compound, symmetry, system, method, remark, result
BuNH2 adsorbed on bare monoclinic WO3(001), -, "intact molecule, surface coverage 0.92 nm^-2", r²SCAN+rVV10, -, "surface preparation energy (distortion to the adsorption geometry) 0.32 eV; adsorbate preparation energy 0.06 eV; adsorbate-slab interaction energy, excluding deformation energies -2.26 eV; nonlocal dispersion contribution to the adsorption energy -0.47 eV"
gas-phase dissociative ionization e⁻ + Si(SiMe3)Cl3 → SiCl3⁺ + SiMe3 + 2 e⁻, -, -, r²SCAN-D4//ωB97X-D3(BJ), not checked against measurements, minimum energy thermochemically required for the reaction at 0 K 11.27 eV
gas-phase dissociative ionization e⁻ + SbMe → Sb + CH3⁺ + 2 e⁻, -, -, CCSD(T)//ωB97X-D3(BJ), not checked against measurements, minimum energy thermochemically required for the reaction at 0 K 11.78 eV
4H-SiC, P63mc, "complex formed by a C antisite on the Si site and H at an interstitial site, 4H polytype, charge 0, spin 1/2, on the hexagonal site of Si, about Cs symmetry, nucleus: Si with 4 C at 1.88 to 1.90 Å, 2.62 Å from the atom with the most spin, mean of 2 alike", DD-PBE0 on HSE06 geometries, the isotropic part lacks core polarization, ²⁹Si isotropic hyperfine coupling constant -60.8 MHz; ²⁹Si anisotropic hyperfine parameter b (with A∥ = a + 2b) -3.41 MHz
isolated system of one neutral calcium atom and one neutral gallium atom, -, "lowest state found, E(AB) − E(A) − E(B)", scalar-relativistic LDA, not checked against measurements, interatomic potential at 0.2 Å 11390.4 eV; interatomic potential at 0.25 Å 6941.5 eV; interatomic potential at 0.3 Å 4476.5 eV; interatomic potential at 0.35 Å 3047.8 eV; interatomic potential at 0.4 Å 2174.7 eV; interatomic potential at 0.45 Å 1590.0 eV
Si vacancy on the Si-terminated C40-TaSi2(10-11) surface, -, "as-cleaved surface cell kept, top atoms shifted to the lowest minimum found", r²SCAN + transition-state theory with r²SCAN vibrations, this method missed its lab check on pure metals' adatoms; its lowest form is 2 × Si vacancy plus Si adatom; a lower path may exist, "log10 of the defect diffusivity perpendicular to [010] in cm²/s at 300 °C -13.5; lg(δD) for surface mass transport, δD in cm³/s, T = 100 °C, across [010], stoichiometric crystal -33.9; lg(δD) for surface mass transport, δD in cm³/s, T = 300 °C, across [010], stoichiometric crystal -25.6; lg(δD) for surface mass transport, δD in cm³/s, T = 400 °C, across [010], stoichiometric crystal -23.3"
gaseous ethanol (EtOH), -, "C atom (bonded to 2 H, O and C), isolated molecule", HSE06 ΔSCF on r²SCAN+rVV10 geometries, -, C 1s photoelectron peak position on a vacuum-referenced binding-energy scale calibrated with one experimental line 292.38 eV; C 1s binding energy shift relative to C bonded to 4 H in gas-phase CH4 1.54 eV
the gas-phase ion-pair formation e⁻ + PtI → Pt⁺ + I⁻ + e⁻, -, -, PBE0-D3(BJ)//ωB97X-D3(BJ), not checked against measurements, minimum energy thermochemically required for the reaction at 0 K 8.60 eV
m-HfO2, -, "complex formed by Si replacing Hf and the O vacancy, charge -1, spin 1/2, on the O site with 3 Hf at a mean 2.08 Å, about C1 symmetry, nucleus: Hf with 7 O at 2.03 to 2.25 Å, 3.41 Å from the atom with the most spin", r²SCAN on HSE06 geometries, the isotropic part lacks core polarization, isotropic hyperfine coupling constant of ¹⁷⁷Hf 17.1 MHz; b(¹⁷⁷Hf) in A∥ = a + 2b 0.76 MHz
gas-phase reaction ZrCl4 + NH3 → ZrCl3(NH2) + HCl, -, -, PBE0-D3(BJ), not checked against measurements; the saddle lies below the separated products; the barrier from the reactants' complex may be much higher, "ΔH^‡ at 298 K for one step, referenced to isolated reactants 65.9 kJ mol⁻¹; activation entropy ΔS‡ at 298 K and 1 bar, elementary step, referenced to the isolated reactants -130 J/(mol K)"
monoclinic ZrO2, -, "complex formed by Mg replacing Zr and the O vacancy, q = 0, 3-fold coordinated O site, host O–Zr bond lengths 2.05–2.16 Å", r2SCAN meta-GGA, "such values missed their lab check, which had only other elements", "ΔEB(Zr 3d) w.r.t. perfect bulk (initial-state approx., 1 atom, 2.9 Å from defect center) 0.00 eV; ΔEB(Zr 3d) w.r.t. perfect bulk (initial-state approx., 1 atom, 3.2 Å from defect center) -0.06 eV; ΔEB(Zr 3d) w.r.t. perfect bulk (initial-state approx., 1 atom, 3.3 Å from defect center) 0.22 eV; ΔEB(Zr 3d) w.r.t. perfect bulk (initial-state approx., 1 atom, 5.7 Å from defect center) 0.31 eV"
Zr2Ni12P7, P-6, geometry optimized at the r²SCAN level, PBEsol + Boltzmann transport with a constant mean free path, the same calculation in r2SCAN missed its lab check; the mean Hall coefficient's sign depends on the scattering that is assumed; so anisotropic that a polycrystal's value can lie far from the mean, Hall carrier concentration nH at 295 K (from the magnitude of the mean RH) 4.46 ×10²² cm⁻³; ratio of Hall mobility to mean free path (in nm) at 295 K 0.355 cm²/Vs
Si2N2O, Cmc21, "P replacing Si, in the q = -1 charge state", r2SCAN meta-GGA, such values missed their lab check, "ΔEB(O 1s) w.r.t. perfect bulk (initial-state approx., 1 atom, 1.5 Å from defect center) -0.23 eV; N 1s ΔBE (initial state, defective minus perfect crystal, 2-atom average at 1.6 Å from the defect center) -0.43 eV; ΔEB(N 1s) w.r.t. perfect bulk (initial-state approx., 1 atom, 2.4 Å from defect center) -3.27 eV; Si 2p ΔBE (initial state, defective minus perfect crystal, 2-atom average at 2.8 Å from the defect center) -0.50 eV; Si 2p BE(defective) − BE(pristine), initial state only, 2-atom mean for the lower-valued of 2 kinds of site at 3.0 Å from the defect centre -0.52 eV; Si 2p BE(defective) − BE(pristine), initial state only, single atom, higher-valued of 2 kinds of site at 3.0 Å from the defect centre -0.43 eV"
free-standing brookite TiO2 nanosheet with (100) faces and 6 cation layers, -, "Miller indices referred to a 9.2 × 5.4 × 5.1 Å cell, 3 HF adsorbed per 28 Å² surface cell on each side", r²SCAN+rVV10, not checked against measurements, "surface stress σs parallel to the 5.12 Å side of the cell (+ tensile, − compressive) -0.83 N/m; surface stress ⊥ 5.12 Å cell edge (+ tensile, − compressive) -0.71 N/m; absolute in-plane shear surface stress parallel to the 5.12 Å cell edge 0.00 N/m"
gas-phase dissociative ionization e⁻ + SiF2(SMe) → SiF2⁺ + SMe + 2 e⁻, -, -, CCSD(T)//ωB97X-D3(BJ), not checked against measurements, minimum energy thermochemically required for the reaction at 0 K 12.36 eV
amorphous In-Zn-O with In:Zn = 1:3, -, "O atom (bonded to 1 In and 3 Zn; 3.77 Å from the defect) at interstitial H (charge -1; as H on metal; nearest metals Zn at 1.6 Å, Zn at 1.9 Å, In at 2.9 Å, Zn at 3.0 Å and Zn at 3.0 Å)", HSE06 on r²SCAN geometries, such values missed their lab check; a learned potential made the glass; usually not the lowest form at this charge, ¹⁷O quadrupolar coupling constant C_Q 2.16 MHz
Mn at the coherent Rh(111)/Ru(0001) interface, -, "solute coverage 1 atom per 0.75 nm², 1:1 coincidence cell, 0° rotation, Ru strained -0.6% and -0.6%", DFT (PBEsol), "not checked against measurements; an idealized interface, with no sites tried inside the Ru", "E_seg,min (from a bulk Rh substitutional site, negative if bound) 0.04 eV"
the reaction Co(CH3C(O)CHC(CH2)O)(acac)2* → Co(acac)2* + CH3C(O)CHC(CH2)O* on Co/Si-terminated CoSi(100), -, acac: acetylacetonate, r²SCAN+rVV10//rev-vdW-DF2, this method puts whole depositions too far uphill; the slab's lower magnetic state isn't used, energy of reaction with all species adsorbed separately -0.37 eV
Cu, Fm-3m, "substitutional Ti-Ti pair on Cu sites, 108-site supercell, 2.71 Å apart, on lattice sites 2.53 Å apart, sharing 4 host neighbours, parallel moments", r2SCAN meta-GGA, "this method missed its lab check on indium's pairs in Cu and Ag; the interaction reaches far, so further shells and periodic images may matter", Eb (positive if bound) -0.078 eV
gaseous Ru(Me-amd)2(CO)2, -, "name: dicarbonylbis(N,N'-dimethylacetamidinato)ruthenium", binary-encounter-Bethe (BEB) theory on Hartree-Fock orbitals with an ωB97M-V threshold, not checked against measurements; Hartree-Fock's electronic state may differ from DFT's, total electron impact ionisation cross-section at 50 eV 35.5 Å²; total electron impact ionisation cross-section at 70 eV 38.4 Å²; total electron impact ionisation cross-section at 100 eV 38.1 Å²; total electron impact ionisation cross-section at 200 eV 31.1 Å²; total electron impact ionisation cross-section at 500 eV 18.7 Å²; total electron impact ionisation cross-section at 1000 eV 11.4 Å²
gas-phase reaction ZnH(vinyl) → Zn + C2H4, -, -, transition-state theory on PBE0-D3(BJ), not checked against measurements, lg(k∞/s⁻¹) at T = 200 °C -19.8; lg(k∞/s⁻¹) at T = 300 °C -13.9; lg(k∞/s⁻¹) at T = 400 °C -9.7
gas-phase dissociative ionization e⁻ + HfCpMe3 → HfMe3 + Cp⁺ + 2 e⁻, -, -, B2GP-PLYP-D3(BJ)//ωB97X-D3(BJ), not checked against measurements, minimum energy thermochemically required for the reaction at 0 K 13.07 eV
"silanol-terminated SiO2 (α-cristobalite, (101) face) with 4.9 single ≡Si–OH sites per nm²", -, "C atom (in a molecule with no bond to the surface; bonded to 3 H and C) of intact adsorbed acetic acid, surface coverage 0.61 nm⁻²", HSE06 ΔSCF on r²SCAN+rVV10 geometries, "its lab check passed, but had no case like this", binding energy Eb of the carbon 1s level with respect to the vacuum level of the surface without adsorbates (calibrated to one measured line) 291.50 eV
reaction W((CH3)3CN)2* → W(CH3C(CH2)(CH3)N)((CH3)3CN)* + H* on Si-terminated tetragonal WSi2(112), -, -, harmonic transition-state theory on r²SCAN+rVV10//rev-vdW-DF2, the same calculation in rev-vdW-DF2 missed its lab check on barriers, log10 of the forward rate coefficient in s⁻¹ at 200 °C -2.1; log10 of the forward rate coefficient in s⁻¹ at 300 °C 0.5; log10 of the forward rate coefficient in s⁻¹ at 400 °C 2.3; log10 of the reverse reaction rate per site in s⁻¹ at unit coverages and 300 °C -7.2
clean (001) surface of GaAs in the c(4×4)β structure, -, "reaction SiH4(g) → SiH3* + H* (dissociative adsorption) at the two atoms of one dimer (bare As and bare As), dimer in the middle position of its block, in-plane cell area 1.28 nm²", RPBE//r²SCAN+rVV10, not checked against measurements, adsorption energy before reaction (negative if bound) 0.19 eV
Sn substituting for Ga in free-standing monolayer GaTe, -, -, r²SCAN+rVV10, -, thermodynamically stable charge state with the Fermi level at mid-gap 1 e
O vacancy near the interface of amorphous HfO2 on monolayer WS2, -, "6.1 Å from interface 1 in a-HfO2, coordinated by 3 Hf", HSE06+D3(BJ), one site in one model, net spin magnetic moment in charge state 0 0.00 Bohr magnetons; shortest Hf-Hf distance across the vacancy in charge state 0 3.60 Å
gas-phase reaction CrO2Et2 → CrO2HEt + C2H4, -, -, transition-state theory on r²SCAN-D4//ωB97M-V, not checked against measurements, lg(k∞/s⁻¹) at T = 200 °C -3.2; lg(k∞/s⁻¹) at T = 300 °C -0.2; lg(k∞/s⁻¹) at T = 400 °C 1.8
reaction Al(CH3CH(CH2)CH3)2(Cp)* → Al(CH3CH(CH2)CH3)2* + (Cp)* on Al-terminated θ-CuAl2(001), -, -, r²SCAN+rVV10//rev-vdW-DF2, the same calculation in rev-vdW-DF2 missed its lab check; an earlier saddle may be higher; no saddle was found on the path, "barrier along the proposed path, relative to the adsorbed reactant 0.03 eV; peak energy of the proposed reaction pathway with respect to the gaseous reactant -1.25 eV"
"Hf0.5Zr0.5O2 in the tetragonal P42/nmc structure with Er replacing 6.25% of the cations, charge-balanced by vacancies on 1.56% of the O sites", -, "epitaxially strained to the (111) plane of the polar phase at -2% biaxial strain, in its own lowest-energy orientation, single Hf15Zr15Er2O63 SQS", r²SCAN+rVV10, "the tetragonal cell is distorted, and is tetragonal only on average", ρ 8.362 g/cm³; effective polar-mode frequency 242 cm-1
reactant complex for Al(CH3)3 + Si(OH)(OSiH3)3 → Al(OSi(OSiH3)3)(CH3)2 + CH4 in the gas phase, -, singlet; second reactant: a molecular model of a lone silanol; surface modeled: silica, ωB97X-D3(BJ), -, "S_rel (298 K, 1 bar, separated reactants as zero) -196.6 J/(mol K); Hirshfeld fragment charge (first reactant) -0.24 e"
electron-impact dissociative attachment of FNO2 gas forming FNO and O⁻, -, -, CCSD(T)//ωB97X-D3(BJ), not checked against measurements, minimum energy thermochemically required for the reaction at 0 K 1.34 eV